DFT results

crystal  space group  system  method  calculated band-gap energy [eV]
ordered Ga₀.₅Al₀.₅N  #156  biaxially strained by +2% in the (112̄0) plane, cell otherwise fixed  GLLB-SC  4.1